First-principles data

Formula  Space group  Functional  B0 [GPa]
ScSI  Pmmn  r2SCAN+rVV10  25
Ga4Rh5Fe  P4/mmm  r2SCAN  212
MoCrO4  C2/m  r2SCAN+U  153
GdLa3O  Pm-3m  r2SCAN+rVV10  50
Al2Ca3P4  C2/c  r2SCAN  62
YLi2Si2  I4/mmm  r2SCAN+rVV10  59
WYN2  P-1  r2SCAN  257
SrGe2O5  C2/c  r2SCAN  55
CuIr2Sc3  P-3m1  r2SCAN  148
NiTaO4  P2/c  r2SCAN  204
SrZnSe2  Pmn21  r2SCAN+rVV10  46
Pd10Mg5Si16  F-43m  r2SCAN  124